Calculated properties

ωB97M-V/SMD//B3LYP-D4 with no outer waters predicts that [Ca(NH2OH)(H2O)7]2+ (solvent: water) (square antiprismatic, singlet, ligand bound by 1 O on N, protonated at amine N; ligand, in any protonation state: hydroxylamine) has an intrinsic atomic orbital charge on Ca of 1.76 e, an intrinsic atomic orbital charge on the NH2OH ligand of 0.08 e, a mean intrinsic atomic orbital charge per water ligand of 0.02 e and an intrinsic atomic orbital charge on the most positive H of 0.426 e.